{"formula": "orthorhombic AsF6Sb", "sg": "Fdd2", "xc": "DFT-r2SCAN", "calculated band gap [eV]": 5.23}
{"formula": "trigonal CsHgLiS2", "sg": "P3m1", "xc": "r²SCAN+rVV10", "calculated band gap [eV]": 1.11}
{"formula": "trigonal As2Te2W", "sg": "P3m1", "xc": "DFT-HSE06", "calculated band gap [eV]": 1.09}
{"formula": "NiAs-type TeTi", "sg": "P63/mmc", "xc": "DFT-PBE", "calculated band gap [eV]": 0.00}